r2SCAN+rVV10 run on TlAgBaI4 (thallium silver barium iodide) (P21/m, monoclinic) finished: centroid of the occupied Ba 5p PDOS (E_VBM = 0) = -12.83 eV, iodine 5p occupation number per atom = 5.5, centroid of the occupied I 5p PDOS (E_VBM = 0) = -1.74 eV
r2SCAN+U shifted to the HSE06 gap run on mawbyite (PbFe2As2O10H2) finished: refractive index extrapolated to infinite wavelength = 1.98, high-frequency dielectric constant = 3.94, index of refraction at 589 nm = 2.05, birefringence Δn at long wavelengths = 0.058, double refraction for 589 nm light = 0.075, V-number = 18; vs measured: PbFe2As2O10H2 (carminite, Cccm): refractive index = 2.08 (at 589 nm, greatest principal value, natural mineral, Mapimi), size of the birefringence = 0.01 (single crystal, at 589 nm)
r2SCAN meta-GGA run on CaPd4Zn2Al (R-3m) finished: Bader volume averaged over Ca sites = 13.4 Å³, Bader volume averaged over Pd sites = 21.2 Å³, Bader volume averaged over Zn sites = 13.8 Å³, Bader volume averaged over Al sites = 6.2 Å³
r2SCAN meta-GGA run on Eu-Zn-Al compound Eu2ZnAl7 (P4mm, tetragonal) finished: NN Zn–Al separation = 2.47 Å, distance between nearest aluminum atoms = 2.55 Å, NN Eu–Al separation = 3.24 Å